Computed values

formula & method & VBO (film relative to the substrate) [eV] & CBO (film relative to the substrate) [eV] \\
\hline
rhombohedral LaAlO$_3$(10-14)/cubic La$_2$Hf$_2$O$_7$(110) & r2SCAN+rVV10 with HSE06 band edges & -0.147 & -0.808 \\